Calculated properties

ZrAuIn (P6_3/mmc) by GGA-PBEsol => volume 20.0 Å³/atom
LaOsSi3 (I4mm) by r²SCAN => lowest optical phonon at the zone centre (negative if imaginary) 120.1 cm⁻¹
Pb2Sb2O7 (Imma) by DD-RSH-CAM => calculated band gap 3.94 eV
Zn2SiO4 (Cmc21) by HSE06 => calculated band gap 4.18 eV; vs experiment: Zn2SiO4 (willemite, R-3): band gap 5.4 eV
Ta4CoSi (I422), [110] axis strained uniaxially by -1.6% by PET-OMat-S (machine-learned potential) (remark: without LO-TO splitting) => top optical phonon 420 cm-1
TaMo7 (Im-3m) by MACE-MPA-0 (machine-learned potential) => longitudinal speed of sound in a polycrystal 6.371 km/s, transverse speed of sound in a polycrystal 3.135 km/s, elastic Debye temperature 415.8 K
ordered Mg0.5Cd0.5GeP2 (I-4) by SCAN => calculated smallest direct gap 1.681 eV
CsCu3SSe (P3m1) by HSE06 => energy of formation -0.66 eV/atom